Simulation summary

When the fcc Ir(111) / 12.1 H atoms per nm² / fcc Ir(111) junction (listed from the bottom up, close-packed rows parallel, the two leads aligned) is calculated with LAK + Landauer transport (remark: the same calculation in r2SCAN missed its lab check on sharp joins of pure metals; an idealized interface), the specific resistance is 0.300 fΩ m², the average reflection probability R is 35.8 % and the area-normalized Landauer conductance is 1.194 ×10¹⁵ S/m².
We ran LAK + Landauer transport on the fcc Rh(111)–C2/m CuAl(010) contact (stack order bottom → top, 11:1 coincidence-lattice match, strained by at most 2.4%, twist angle 5° between consecutive crystals' close-packed rows) (remark: the same calculation in r2SCAN missed its lab check on sharp joins of pure metals; an idealized interface; a lower structure may exist) and found that its specific resistance is 1.19 fΩ m², its mean electron reflection probability for incidence from the lower Rh is 80.0 %, its mean R for electrons entering the interface from the upper CuAl is 27.7 % and its area-normalized Landauer conductance is 0.4506 ×10¹⁵ S/m².
We ran PBEsol with spin–orbit coupling + Landauer transport on the fcc Ir(111)/bcc Mo(110)/fcc Ir(111) trilayer with a spacer 4 atomic planes thick (bottom/middle/top, surface cell ratio 15:14:15, ε_max = 1.4%, in-plane rotation of close-packed rows between adjacent crystals 11° (lower interface), 11° (upper interface), leads co-oriented) (remark: the same calculation in r2SCAN missed its lab check on sharp joins of pure metals; an idealized interface) and found that its specific resistance is 1.68 fΩ m², its average reflection probability R is 75.1 % and its area-normalized Landauer conductance is 0.4480 ×10¹⁵ S/m².
We ran PBEsol + Landauer transport on the asymmetric 43.1° grain boundary (3 -15 5)/(13 -9 3) (Σ37) in fcc Rh (remark: the same calculation in r2SCAN missed its lab check) and found that its specific resistance is 0.425 fΩ m², its average probability that an electron coming from the (3 -15 5) grain is reflected is 50.3 %, its average probability that an electron coming from the (13 -9 3) grain is reflected is 49.4 % and its area-normalized Landauer conductance is 1.171 ×10¹⁵ S/m².
When the Σ53 (6-41)[11-2] symmetric tilt grain boundary in CsCl-type IrAl is calculated with LAK + Landauer transport (remark: the same calculation in r2SCAN missed its lab check on pure metals' clean boundaries; may not be converged), the specific resistance is 9.92 fΩ m², the average reflection probability R is 73.7 % and the area-normalized Landauer conductance is 0.07431 ×10¹⁵ S/m².
We ran LAK + Landauer transport on the θ-CuAl2/Si/θ-CuAl2 stack ((110) leads, Al-terminated bottom lead, Al2-terminated top lead, 8.2 Si atoms/nm²) (bottom layer named first, in-plane close-packed directions parallel) (remark: the same calculation in r2SCAN missed its lab check on sharp joins of pure metals; an idealized interface) and found that its specific resistance is 0.808 fΩ m², its average reflection probability R is 41.6 % and its area-normalized Landauer conductance is 0.5146 ×10¹⁵ S/m².
When the Ta(110)/Ir(111) bcc/fcc interface (stack order bottom → top, 5:6 coincidence-lattice match, strained by at most 0.6%, twist angle 19° between consecutive crystals' close-packed rows) is calculated with r2SCAN + Landauer transport (remark: this method missed its lab check; an idealized interface), the specific resistance is 0.793 fΩ m², the mean electron reflection probability for incidence from the lower Ta is 56.5 %, the average probability that an electron coming from the upper Ir is reflected is 60.9 % and the area-normalized Landauer conductance is 0.7399 ×10¹⁵ S/m².
We ran LAK + Landauer transport on the Σ5 (430)/(100)[001] asymmetric tilt grain boundary in bcc Nb (remark: the same calculation in r2SCAN missed its lab check; may depend on the cell's size) and found that its specific resistance is 0.648 fΩ m², its average probability that an electron coming from the (430) grain is reflected is 54.1 %, its average probability that an electron coming from the (100) grain is reflected is 55.6 % and its area-normalized Landauer conductance is 0.8471 ×10¹⁵ S/m².
When the Σ97 (5 5 12)[1-10] symmetric tilt grain boundary in bcc Mo is calculated with r2SCAN + Landauer transport (remark: this method missed its lab check), the specific resistance is 0.739 fΩ m², the average reflection probability R is 47.2 % and the area-normalized Landauer conductance is 0.6390 ×10¹⁵ S/m².
We ran r2SCAN + Landauer transport on the Σ37 (750)[001] symmetric tilt grain boundary in bcc W (remark: this method missed its lab check) and found that its specific resistance is 1.33 fΩ m², its average reflection probability R is 52.2 % and its area-normalized Landauer conductance is 0.3935 ×10¹⁵ S/m².
When the (111)[1-10] symmetric tilt grain boundary in C11b WSi2 is calculated with PBEsol with spin–orbit coupling + Landauer transport (remark: the same calculation in r2SCAN missed its lab check on pure metals' clean boundaries; sensitive to the cell, as the crystal has few channels; may not be converged), the specific resistance is 8.55 fΩ m², the average reflection probability R is 54.9 % and the area-normalized Landauer conductance is 0.06418 ×10¹⁵ S/m².
We ran PBEsol with spin–orbit coupling + Landauer transport on the MnP-type PtSi(010) / 7.5 Cl atoms per nm² / MnP-type PtSi(010) junction (listed from the bottom up, close-packed rows parallel) (remark: the same calculation in r2SCAN missed its lab check on sharp joins of pure metals; an idealized interface; a lower structure may exist) and found that its specific resistance is 11.1 fΩ m², its average reflection probability R is 81.8 % and its area-normalized Landauer conductance is 0.07355 ×10¹⁵ S/m².
When the hcp Ru(0001) / 7 C atoms per nm² / hcp Ru(0001) junction (listed from the bottom up, close-packed rows parallel) is calculated with PBEsol + Landauer transport (remark: the same calculation in r2SCAN missed its lab check on sharp joins of pure metals; an idealized interface), the specific resistance is 0.500 fΩ m², the average reflection probability R is 45.8 % and the area-normalized Landauer conductance is 0.9155 ×10¹⁵ S/m².
We ran PBEsol + Landauer transport on the hcp Ru(0001) / Mo-terminated W5Si3-type Mo5Si3(110) junction (listed from the bottom up, matched at 16:3 surface cells, strained by up to 1.3%, each crystal's close-packed rows turned from the last one's by 9°) (remark: the same calculation in r2SCAN missed its lab check on sharp joins of pure metals; an idealized interface; may not be converged; a lower structure may exist) and found that its specific resistance is 2.08 fΩ m², its mean electron reflection probability for incidence from the lower Ru is 82.8 %, its mean R for electrons entering the interface from the upper Mo5Si3 is 37.6 % and its area-normalized Landauer conductance is 0.2893 ×10¹⁵ S/m².
When a ~10 Å melt-quenched W2C barrier between hcp Ru(0001) contacts (most stable of 3 small samples, stacking sequence given bottom to top, close-packed rows aligned) is calculated with PBEsol + Landauer transport (remark: the same calculation in r2SCAN missed its lab check on sharp joins of pure metals; a learned potential made the glass; the film has reacted with the leads), the specific resistance is 2.17 fΩ m², the average reflection probability R is 78.5 % and the area-normalized Landauer conductance is 0.3620 ×10¹⁵ S/m².
We ran PBEsol + Landauer transport on the hcp Ru(0001) / 7 atomic planes of N-terminated rock-salt TiN(111) / CsCl-type RuAl(110) junction (bottom/middle/top, surface cell ratio 12:10:6, ε_max = 3.8%, in-plane rotation of close-packed rows between adjacent crystals 27° (lower interface), 21° (upper interface)) (remark: the same calculation in r2SCAN missed its lab check on sharp joins of pure metals; an idealized interface) and found that its specific resistance is 2.05 fΩ m², its mean electron reflection probability for incidence from the lower Ru is 77.9 %, its mean R for electrons entering the interface from the upper RuAl is 73.0 % and its area-normalized Landauer conductance is 0.3683 ×10¹⁵ S/m².